The antimony impurity atom on the (110) facet of Mo [Im3̄m] (stepped (5 4 1̄) surface without reconstruction, 11.5 Å terraces, steps parallel to [11̄1], one step-edge Mo replaced by Sb every 8.1 Å along the step) was studied in DFT (PBEsol), where its height above the unrelaxed step edge equals 0.23 Å, its offset from the unrelaxed step edge towards the lower terrace equals 0.09 Å and its shortest Sb-Mo distance equals 2.75 Å.